DFT results

A Ta dopant on a Ga site (TaGa) in gallium arsenide (charge +1, spin 1/2, about D2d symmetry, nucleus: As with 4 Ga at 2.44 to 2.46 Å, 6.2 Å from the atom with the most spin, mean of 8 alike) was studied in DD-PBE0 on HSE06 geometries, where its quadrupole coupling eQVzz/h of ⁷⁵As equals 8.59 MHz and its net spin on the atom (in its Voronoi cell) equals 0.003 electrons.